MoHCp adsorbed on Si-terminated Mo5Si3(110) | rev-vdW-DF2 | nearest surface Si distance from adsorbate Mo: 2.44 Å | shortest Mo_ads–Mo_surf distance: 3.01 Å | nearest surface Mo distance from adsorbate H: 1.90 Å | longest molybdenum-carbon bond length in the adsorbate: 2.34 Å | C-C bond length of the adsorbed species: 1.43 Å | Mo–H bond length in the adsorbate: 1.84 Å